At the G0W0 with spin-orbit coupling level, ordered In2Te3.5Se1.5 (space group Pm) shows a calculated bandgap of 1.2 eV.